DFT results

Compound	Symmetry	Case	Functional	Remark	Result
wurtzite Zn0.67Mg0.33O with Li on 4.17% of the cation sites and compensating vacancies on 2.08% of the O sites	-	cell and ions relaxed to zero stress, single Zn30Mg16Li2O47 SQS cell	HSE06	this method missed its lab check	computed bandgap energy (counting any defect levels) 3.22 eV
ZrSi2-type hafnium disilicide	-	-	PBEsol	not checked against measurements	product of bulk resistivity and electron mean free path for current along a, with constant mean free path 20.8 ×10⁻¹⁶ Ω m²; (ρ₀λ)_b, constant mean free path 39.9 ×10⁻¹⁶ Ω m²; ρλ along the c axis at constant λ 16.9 ×10⁻¹⁶ Ω m²; (ρ₀λ)_avg, average over transport directions, constant mean free path 22.7 ×10⁻¹⁶ Ω m²
the reaction RhCl(CO)2* → Rh(CO)2* + Cl* on Rh(111) precovered with 7.9 CO per nm²	-	1.01 nm² cell	rev-vdW-DF2	the barrier may be too high, as the path starts above the reactants' lowest state; the layer rearranges into a higher form than its reference, and a lower one may exist	transition-state Rh–Cl bond length for the bond being broken 2.84 Å; absolute value of the transition-state imaginary frequency, frozen slab 29 cm^-1; net Bader charge of the adsorbate at the transition state -0.01 e; zero-point energy correction to the forward activation energy -0.02 eV
rhodium aluminide (RhAl)	Pm-3m	substrate-free layer, 1.89 nm thick, parallel to the (110) plane, conduction along [001] at 300 K, 9 atomic planes thick	r2SCAN	not checked against measurements	ballistic conductance per unit width at E − EF = -0.2 eV 11.9 G₀/nm; ballistic conductance per unit width at E − EF = -0.1 eV 12.4 G₀/nm; ballistic conductance per unit width at E − EF = +0.1 eV 13.1 G₀/nm; ballistic conductance per unit width at E − EF = +0.2 eV 14.0 G₀/nm
Ta,N-codoped polar orthorhombic ZrO2 (Pca2₁) with Ta on 3.12% of cation sites and N on 1.56% of anion sites	-	cell and ions relaxed to zero stress, single Zr31TaO63N SQS cell	HSE06	not checked against measurements	mean optical dielectric constant 4.76
Si27C18O45H54 model of porous organosilicate glass (SiCOH) with two methyls for every three silicon atoms	-	reaction Si-O + HCl → Si-Cl + H-O of one molecule with one Si-O bond, transition state of attack on Si bonded to 3 O and 1 C at one representative 1.62 Å bond, displacing O bonded to 2 Si at 150° to that bond	r2SCAN+rVV10	the glass is a bond-switching model	Si–O distance (attacked atom to leaving atom) 1.96 Å; distance between the attacked Si and the Cl of the molecule 2.38 Å; d(Cl_molecule–H_transferred) 1.92 Å; O(leaving)–H(transferred) distance 1.00 Å
(2×1)-reconstructed Si(100) with one Cl on every dimer atom after Cl→F exchange of 5.1 per nm²	-	removal of one surface atom as SiF4(g), periodic surface cell, 1.18 nm² in area	RPBE//r2SCAN+rVV10	not checked against measurements; an upper bound	removal energy at the easiest site found, with any ligands taken from the surface 3.36 eV
Cu migration along the Σ9 (221)[1-10] symmetrical tilt grain boundary in fcc Au	-	-	RPBE	the same calculation in r2SCAN missed its lab check	energy of the segregated solute minus that at its most stable site in bulk Au -0.02 eV
(10-14) NiCl2 surface	-	ligand transfer Cl* + HI → I* + HCl, which hands I to a top Ni atom (originally bonded to 5 Cl), periodic surface cell, 1.44 nm² in area	transition-state theory on HSE06-D3(BJ)//r2SCAN+rVV10	r2SCAN+rVV10 missed its lab check on barriers; the saddle may be that of another motion	log10 of the rate per empty site in s⁻¹ for gas-phase reactant at 1 Torr crossing the barrier at 150 °C -5.1; log10 of the rate per empty site in s⁻¹ for gas-phase reactant at 1 Torr crossing the barrier at 250 °C -3.7; log10 of the rate per empty site in s⁻¹ for gas-phase reactant at 1 Torr crossing the barrier at 350 °C -2.7; log10(k/s⁻¹) from the adsorbed state at 150 °C -0.2; log10(k/s⁻¹) from the adsorbed state at 250 °C 2.1; log10(k/s⁻¹) from the adsorbed state at 350 °C 3.6
reactant-side complex (Si(CH3)3(OCH3) + HOSiH2OSiH2OH → Si(CH3)3(OSiH2OSiH2OH) + CH3OH, gas phase)	-	singlet; path: proton relay through the neighboring OH; second reactant: a molecular model of a pair of neighbouring silanols; surface modeled: silica	PW6B95-D3(BJ)//ωB97X-D3(BJ)	not checked against measurements	ΔH(298 K) relative to separated reactants -44.8 kJ mol⁻¹
MgCu4In	F-43m	r2SCAN structure	HSE06 + Boltzmann transport with a constant relaxation time	the same calculation in r2SCAN missed its lab check on Hall coefficients for a constant mean free path; the mean Hall coefficient's sign depends on the scattering that is assumed	295 K ordinary Hall coeff. (low field, − for electrons, + for holes) -0.149 ×10⁻¹⁰ m³/C
Ru(10-11) slab with a single Si-for-Ru substitution at 0.3 Å depth	-	-	rev-vdW-DF2	-	Si height above the topmost atoms of the clean surface -0.32 Å; deviation of the silicon atom from the regular lattice position 0.02 Å; closest silicon–ruthenium contact distance 2.59 Å; q_Bader(Si) 0.26 e; maximum host-atom displacement 0.07 Å